DFT results

formula, case, theory, remark, "ΔE_B(In 1s, initial state) with respect to the pristine-film In average [eV]", "ΔE_B(In 1s, initial state) with respect to the same site in the defect-free cell [eV]"
"InGaZnO4 (amorphous, low density, 4.75 g/cm³)", "In atom (bonded to 5 O; 3.70 Å from the defect) at an O vacancy holding one H (charge +1; as H on metal; the missing O was bonded to 3 In; nearest metals In at 2.2 Å, In at 2.2 Å, In at 3.0 Å, Zn at 3.2 Å and In at 3.7 Å)", r²SCAN, "not checked against measurements; a learned potential made the glass; without the cell's charged background, about 0.2 eV higher per unit of positive charge; with the core hole its sign may differ", 0.02, 0.10